Calculated properties

When Ni_6 adsorbed on F-covered α-cristobalite SiO2(101) (4.9 F/nm²) (lowest-energy structure found, unreacted with the surface) is calculated with PBEsol (remark: the same calculation in r2SCAN+rVV10 missed its lab check; an atom lies within the surface; includes the cost of raising sunken adatoms to the surface; rests on an intact structure that is metastable against reacting with the surface; the program warned about an electronic state), the dissociation energy for loss of one atom as an isolated adatom is 1.88 eV.